DFT results

Compound & Symmetry & System & Functional & Remark & Result & observed \\
\hline
pristine (111) facet of Cu & - & ordered monolayer of the thiol C6HF5S (R-SH → RS* + ½ H2, R = pentafluorophenyl) & r2SCAN+rVV10 on rev-vdW-DF2 geometries & this kind of calculation missed its lab check; without the metal adatoms that real thiolates bind & packing density with the lowest energy per molecule (out of 2.6, 3.04 and 3.64) 3.04 molecules/nm² & - \\
gas-phase dissociative electron attachment e⁻ + TiMe2 → TiMe⁻ + CH3 & - & - & CCSD(T)//ωB97X-D3(BJ) & not checked against measurements & thermochemical threshold energy at 0 K 1.91 eV & - \\
reaction [Hg(H$_{2}$O)$_{6}$]²⁺ + C$_{2}$H$_{3}$O$_{2}$⁻ ⇌ [Hg(C$_{2}$H$_{3}$O$_{2}$)(H$_{2}$O)$_{3}$]⁺ + 3 H$_{2}$O in aqueous solution & - & ligand, in any protonation state: acetate & r2SCAN-D4/SMD//B3LYP-D4 with no outer waters & the same calculation in ωB97M-V/SMD missed its lab check; the method's mean absolute error on like measurements is 8.8 log units & log10 of the binding constant at 25 °C 11.0 & - \\
trisilylamine adsorbed on Si(100)-(2×1), with one NH2 and one H on each dimer, and every NH2 on the same side of the row & - & coverage 0.85 per nm², intact & r2SCAN+rVV10 & not checked against measurements & adsorption energy (negative if bound) -0.51 eV & - \\
the gas-phase reaction ZnMe(OSiH3) → Zn(OSiH3) + Me & - & - & a collision-limit estimate on ωB97M(2)//PBE0-D3(BJ) & not checked against measurements & log10 of an upper bound on the high-pressure rate constant in s⁻¹ (200 °C) -18.3; log10 of an upper bound on the high-pressure rate constant in s⁻¹ (300 °C) -12.0; log10 of an upper bound on the high-pressure rate constant in s⁻¹ (400 °C) -7.6 & - \\
surface step CCHCH(O)CHCC* + O* → CCHCH(O)CCC* + OH* on the (10$\bar{1}$1) face of ruthenium & - & - & rev-vdW-DF2 & the barrier may be too low, as DFT didn't follow the whole path & C-H distance in the transition state (breaking bond) 1.54 Å; H-O distance in the transition state (forming bond) 1.13 Å; magnitude of the transition state's imaginary frequency (rigid slab) 776 cm-1; net Bader charge on the adsorbate in the transition state -2.41 e; zero-point correction to the forward barrier -0.16 eV & - \\
CH$_{3}$CHCH$_{3}$(ads) → CH$_{3}$CCH$_{3}$(ads) + H(ads) on Al-terminated γ-TiAl(110) & - & - & r2SCAN+rVV10//rev-vdW-DF2 & not checked against measurements; the slab's lower magnetic state isn't used & reaction energy (each species adsorbed separately) 0.14 eV & - \\
surface step SiHOC(CH$_{3}$)(CHC(CH$_{3}$)(O))* → SiOC(CH$_{3}$)(CHC(CH$_{3}$)(O))* + H* on the Mo(110) surface & - & - & RPBE//rev-vdW-DF2 & - & activation barrier from the adsorbed reactant 0.38 eV & - \\
the fifth transition state in the aqueous cleavage of the Si-N bond of Si(NH2)2F-NHSiH3 (a cluster model of silicon nitride) by water (helped by NH3) & - & 3 further explicit waters, etchant at 1 mol/L, associative path; at this point: Si-N breaks & B3LYP-D4/C-PCM & - & Si-N distance (bond to the leaving group) 2.418 Å; magnitude of the imaginary frequency 173 cm-1 & - \\
amorphous In-Ga-Zn-O (In:Ga:Zn = 5:1:6) & - & Zn atom (bonded to 5 O; to 4 O without the defect; 2.54 Å from the defect) at interstitial H (charge -1; as a hydroxyl; nearest metals Zn at 2.4 Å, Zn at 2.5 Å, Zn at 2.5 Å, Ga at 2.7 Å and In at 2.8 Å) & HSE06 on r2SCAN geometries & such values missed their lab check; a learned potential made the glass; it may ionize in a larger cell; metals trap two of the electrons, and in HSE06 such forms are almost never as stable as charge +1; includes a lasting rearrangement of the glass; the sign means little, as η is near 1 & quadrupole coupling C_Q of ⁶⁷Zn -19.7 MHz & - \\
(0001) face of graphite & - & one impact of a neutral 42 eV Ar atom, incident along the normal, aimed at a point 0.1 Å from the middle of the widest gap between the top atoms, on a line that passes 1.32 Å from C at the top and 1.36 Å from C at the top, slab at 0 K & r2SCAN molecular dynamics & not checked against measurements; one trajectory, not a mean & exit angle of the reflected Ar (from the normal) 4 degrees; scattering angle of the reflected Ar (from its incident direction) 176 degrees & - \\
the gas-phase dissociative electron attachment e⁻ + In(O)H → InH + O⁻ & - & - & PBE0-D3(BJ)//ωB97X-D3(BJ) & not checked against measurements & thermochemical threshold energy at 0 K 1.88 eV & - \\
solid Al(C8H20N3)H2 (C8H20N3 has SMILES CN(C)CC[N-]CCN(C)C) & - & molecular crystal, space group Pbcn, 4 formula units per primitive cell & r2SCAN-D4//rev-vdW-DF2 & the same calculation in rev-vdW-DF2 missed its lab check on differences between like compounds & static sublimation energy (no vibrations) 82.7 kJ/mol; sublimation enthalpy at 298 K (estimated as the static energy minus 2RT) 77.7 kJ/mol; D4 dispersion part of the static sublimation energy 49.2 kJ/mol & - \\
atomic O adsorbed on hydroxylated wurtzite ZnO(0001), with 5.6 bridging OH per nm² & - & at an adsorbate coverage of 0.92 per square nanometre & rev-vdW-DF2//r2SCAN+rVV10 & not checked against measurements; the slab has an unscreened polarization field; a bond of the surface opens & adsorption energy (negative if bound) -2.75 eV; adsorption energy (against half a free O2 molecule) 0.33 eV & - \\
amorphous In-Ga-Zn-O (In:Ga:Zn = 2:1:1) & - & O atom (bonded to 1 In and 2 Ga; 3.66 Å from the defect) at an O vacancy holding one H (charge -1; as H on metal; the missing O was bonded to 1 In, 1 Ga and 1 Zn; nearest metals In at 2.2 Å, In at 2.6 Å, Ga at 3.3 Å, Zn at 3.6 Å and Ga at 3.8 Å) & LAK on r2SCAN geometries & such values missed their lab check; a learned potential made the glass; it may ionize in a larger cell; metals trap two of the electrons, and in HSE06 such forms are almost never as stable as charge +1; includes a lasting rearrangement of the glass & quadrupole coupling C_Q of ¹⁷O 5.10 MHz & - \\
HBr on the 0.25 ML fcc-O (2×2) precovered Ir(111) surface & - & molecularly adsorbed at 0.98 per nm² & r2SCAN+rVV10 & at best metastable, as a reacted form is lower in r2SCAN+rVV10 & net Bader charge on the adsorbate 0.19 e; work function change on adsorption -0.54 eV & - \\
substrate-free Hf$_{0.5}$Zr$_{0.5}$O$_{2}$ film 5 cation layers thick, cut parallel to the (111) plane of the monoclinic P21/c crystal & - & Hf and Zr ordered on alternate planes, bare slab biaxially strained by -3% & r2SCAN+rVV10 & the same calculation in HSE06 missed its lab check; the k-mesh can miss a band edge & ionisation energy (from the bulk band edge, face with the higher vacuum level) 7.60 eV; ionisation energy (from the bulk band edge, face with the lower vacuum level) 7.56 eV & - \\
beta-Si$_{3}$N$_{4}$ (0001) with 6.0 OH and 6.0 NH groups per nm² & - & reaction O-H* + MoCl5 → O-MoCl4* + HCl at a full inhibitor layer of (dimethylamino)trimethylsilane (bound by SiMe3(NMe2) + H* → SiC3H9* + C2H7N; 2.0 per nm²), supercell area of 1.50 nm² & optB88-vdW//r2SCAN+rVV10 & not checked against measurements; from a constrained structure, not a true saddle; the slab has a lower form & transition-state energy (relative to the separated reactants) 1.39 eV; activation barrier (from the adsorbed state) 1.98 eV; shift of the transition-state energy by the inhibitor (inhibited less uninhibited surface, each at its best site) 1.41 eV & - \\
a-Al$_{2}$O$_{3}$ with OH coverage of 7.2 nm⁻² & - & F atom (bonded to C; one of 2 alike) of intact adsorbed CF2, surface concentration Γ = 0.90 nm⁻² & PBEsol ΔSCF on r2SCAN+rVV10 geometries & its lab check passed, but had no case like this; one small patch, and a learned potential made the glass; the surface is metastable, as it has a lower form; at best metastable, as a reacted form is lower; a bond of the surface opens & core-level F 1s binding energy (from the vacuum level of the adsorbate-free surface, calibrated to one measured line) 690.94 eV & - \\
O vacancy with 2 neighboring O replaced by 2 N, near the a-Al$_{2}$O$_{3}$/a-InGaZnO$_{4}$ interface & - & 0.2 Å from interface 1 on the amorphous InGaZnO$_{4}$ side & DFT (r2SCAN) & one site in one model; one charge is only metastable; includes a wider rearrangement of the stack; an unsure charge correction; the same calculation in HSE06 missed its lab check & transition level above valence band of amorphous InGaZnO4 (+4/0) 1.69 eV & - \\
zinc-blende GaSb & F-43m & In on Ga's site, neutral & hybrid DFT (HSE06) & - & on-site force constant of In (in any direction) 8.3 eV/Å² & - \\
cubic (B1) AlN with 4.17% cation-site Ca and 4.17% anion-site O substitution & - & fully relaxed Al$_{46}$Ca$_{2}$N$_{46}$O$_{2}$ supercell, one special quasi-random structure & DFT (PBEsol) & not checked against measurements & lattice constant a 4.083 Å & - \\
rock-salt HfN & Fm-3m & - & DFT (PBEsol) & - & lattice constant a 4.502 Å & a = 4.54 Å (rock-salt) \\
atomic Cl adsorbed on GaAs(100)-(2×2), ending in As-S pairs & - & at an adsorbate coverage of 0.78 per square nanometre & RPBE-D3//r2SCAN+rVV10 & not checked against measurements & adsorption energy (negative if bound) -2.10 eV; adsorption energy (against half a free Cl2 molecule) -0.80 eV & - \\
gaseous Sn(OH)⁻ & - & triplet, anion of: hydroxotin & ωB97X-D3(BJ) & - & Hirshfeld charge on the Sn atom -0.60 e; Hirshfeld charge on the hydroxo ligand -0.40 e; Hirshfeld spin population on the Sn atom 1.89; Hirshfeld spin population on the hydroxo ligand 0.11 & - \\
diamond-cubic germanium & - & Zn interstitial defect (Zn$_\text{i}$), overall spin moment 0 μB when the defect charge is +2, 1 μB when it is +1 & HISS & such values missed their lab check & relaxation energy (charge +2, from the geometry of charge +1) 0.01 eV; Huang Rhys factor (charge +2, from the geometry of charge +1) 0.67; effective phonon energy (charge +2, along the +2/+1 configuration coordinate) 20 meV; relaxation energy (charge +1, from the geometry of charge +2) 0.01 eV; Huang Rhys factor (charge +1, from the geometry of charge +2) 0.66; effective phonon energy (charge +1, along the +2/+1 configuration coordinate) 20 meV & - \\
isolated neutral Ag–Au atom pair & - & unrestricted formalism, lowest electronic state obtained & scalar-relativistic r2SCAN & spin-contaminated, so the true ground state's may differ & net number of unpaired spins (1 Å apart) 2; net number of unpaired spins (1.2 Å apart) 2 & - \\
ceria (CeO2) & Fm-3m & interstitial W & DD-RSH-CAM & a lower state may be missing; a charge may not be stable; this method missed its lab check on levels & emission width at 300 K (hole capture at charge +3) 0.53 eV & - \\
ZrF$_{4}$ (β polymorph), ($\bar{1}$11) surface & - & top Zr atom (originally bonded to 6 F) carrying 1 I (the surface has 1 F fewer), cell area 1.80 nm² & r2SCAN+rVV10 & - & Bader charge of the Zr atom 2.71 e; outward displacement of the Zr atom 0.02 Å; length of the Zr atom's shortest bond to the surface 1.99 Å; number of the Zr atom's remaining bonds to the surface 5 & - \\
AlN & P63mc & wurtzite structure, in tension along [2-1-13], other stresses relaxed & DFT (r2SCAN) & - & shortest Al-N distance (among the unstrained crystal's neighbours, at the highest stress) 1.87 Å; longest Al-N distance (among the unstrained crystal's neighbours, at the highest stress) 2.14 Å & - \\
bare W(110) & - & reaction HfCp(OMe)3 → C8H13HfO3* + H* (by C-H scission; HfCp(OMe)3 = (cyclopentadienyl)trimethoxohafnium) at a full inhibitor layer of acetylacetone (enol) (bound by Hacac → C5H7O2* + ½ H2; 2.7 per nm²), less one molecule per cell,, 1.48 nm² cell, gas at 10 Pa & transition-state theory on r2SCAN+rVV10 & not checked against measurements; from a constrained structure, not a true saddle; with estimated vibrations & Arrhenius activation energy of the reaction from the adsorbed state (250 °C) 0.87 eV; log10 of the prefactor of the reaction from the adsorbed state in s⁻¹ (250 °C) 13.1; log10 of the rate constant of the reaction from the adsorbed state in s⁻¹ (250 °C) 4.7; log10 of the reaction probability per collision (250 °C) 0.0 & - \\
monoclinic Ta$_{2}$Se$_{3}$ & P2$_{1}$/m, No. 11 & r²SCAN geometry, b < a < c setting & r2SCAN + Boltzmann transport with a constant mean free path & not checked against measurements & transverse orbital magnetoresistance Δρ/ρ (averaged over three axes, with field times mean free path at 100 T nm) 3.6 %; transverse orbital magnetoresistance Δρ/ρ (averaged over three axes, with field times mean free path at 1000 T nm) 91 %; longitudinal orbital magnetoresistance Δρ/ρ (averaged over three axes, with field times mean free path at 100 T nm) 2.0 %; longitudinal orbital magnetoresistance Δρ/ρ (averaged over three axes, with field times mean free path at 1000 T nm) 35 % & - \\